DFT results

| Formula | Space group | Case | Method | Remark | Substitutional energy [eV] |
|---|---|---|---|---|---|
| BaSi4O9 | P-6c2 | Au substituting for Si (6-fold site), 1 in 8 | DFT (LDA) | doubtful: it includes the strain energy of another functional's geometry | 10.65 |